With DFT-PBEsol, we obtain for Mo_Ir in Al3Ir [P63/mmc] (Mo doping level: 25%) a density of states within about 0.4 eV of the Fermi level of 0.271 states/eV per atom.
With DFT-r2SCAN, we obtain for Ga6AuLa [P4/mmm] a density of states within about 0.4 eV of the Fermi level of 0.263 states/eV per atom.
With DFT-r2SCAN, we obtain for the (110) surface of LiTaRuSi [F-43m] (6.4 Å film) a mean distance to the nearest neighbour of 2.506 Å, a distance between the film's outermost nuclei of 6.416 Å and a shortest distance between two atoms of 2.442 Å.
Calculations on Pb_Y (8-fold site) in Mn5Si3-type Y5Si3 (1 of 30 replaced) with r2SCAN+rVV10 yield a density of states within about 0.4 eV of the Fermi level of 0.565 states/eV per atom.
With DFT-PBEsol, we obtain for the (110) surface of MgLaYAl [F-43m] (5.3 Å film) a work function of 3.23 eV.
With DFT-r2SCAN, we obtain for CsFeI3 [C2/m] a bulk modulus of 9 GPa.
Calculations on Ge_C in CdCN2 [R-3m] (1 of 16 replaced) with r2SCAN+D3(BJ)-ATM yield a computed widest gap near the Fermi level of 2.042 eV and a computed gap between filled and empty levels of 2.042 eV.
With SevenNet-l3i5+D3(BJ) (machine-learned potential), we obtain for GaAl3P2Sb2 [Cm] a lowest optical phonon at the zone centre (negative if imaginary) of 63.08 cm⁻¹.
Calculations on the Mo8NbTa2 (001) surface [C2/m] (slab thickness = 20.5 Å) with PET-OMat-S (machine-learned potential) yield a surface energy of 3.12 J/m2.
With TM, we obtain for Bi substituting for Ba (10-fold site) in BaIrO3 [C2/c] (1 in 6) a density of states within about 0.4 eV of the Fermi level of 0.541 states/eV per atom.
Calculations on the BiCaO2Cl (010) surface [P21/m] (slab thickness = 8.2 Å) with PBEsol+D3(BJ) yield a computed smallest direct gap of 3.292 eV.
Calculations on the AlFe2 (100) surface [I4/mmm] (slab thickness = 5.7 Å) with DFT-r2SCAN yield a computed band gap of 0.00 eV.
With DFT-PBEsol, we obtain for a vanadium-on-titanium substitution (site 1 of 4) in Al11ZnTi4 [P4mm] (V doping level: 12.5%) a density of states within about 0.4 eV of the Fermi level of 0.382 states/eV per atom.
Calculations on neutral Va_Se in PtSeTe [P-3m1] (24-atom host supercell, chemical potentials taken from the elemental phases) with rev-vdW-DF2 yield a formation energy of 1.72 eV.
With DFT-r2SCAN, we obtain for PbSnGe10S2Se10 [Cm] a mean distance from Sn to its 6 nearest neighbours of 3.028 Å and a mean distance from Pb to its 6 nearest neighbours of 3.044 Å.
Calculations on the (010) surface of SrCuMnTe3 [P21/m] (6.2 Å film) with DFT-r2SCAN yield a density of states within about 0.2 eV of the Fermi level of 0.235 states/eV per atom, a spin polarisation near the Fermi level of 94.39 % and a largest spin moment on one atom of 4.338 μB.
With r2SCAN+rVV10, we obtain for Rh_Co (site 1 of 3) in Co3U [C2/m] (1 of 27 replaced) a density of states within about 0.4 eV of the Fermi level of 1.437 states/eV per atom.
With DFT-r2SCAN, we obtain for Sn substituting for P (next to 4 Al) in In2Al3P3As2 [Cm] (11.1% Sn) a computed widest gap near the Fermi level of 1.049 eV and a computed gap between filled and empty levels of 0.032 eV.
Calculations on AlCu2 [Cmcm] with DFT-PBEsol yield a formation energy of -0.22 eV/atom. In the lab, AlCu2 (phase not stated) shows a formation enthalpy of -16.5 kcal/mol (298 K).
With HSEsol, we obtain for neutral Ir_Ti in Zn3Ir2Ti3 [P-62m] (24-atom host supercell) a density of states within about 0.4 eV of the Fermi level of 0.409 states/eV per atom.
Calculations on neutral Ca_Al in AlZnCuCa [R3m] (32-atom host supercell, chemical potentials taken from the elemental phases) with AM05 (remark: doubtful: it includes the strain energy of another functional's geometry) yield a formation energy of 1.69 eV.
Calculations on the PtCs2F6 (110) surface [Fm-3m] (slab thickness = 6.3 Å) with PET-OMat-S (machine-learned potential) yield a surface energy of 0.12 J/m2.
With DFT (LDA), we obtain for the (010) surface of In2Au2Sn [P21/m] (7.1 Å film) a work function of 4.52 eV.
With vdW-DF3-opt1, we obtain for neutral Va_Sc in Cu5Sc [F-43m] (48-site supercell, μ_Cu at the Cu-rich limit) (remark: doubtful: it includes the strain energy of another functional's geometry) a formation energy of 2.44 eV.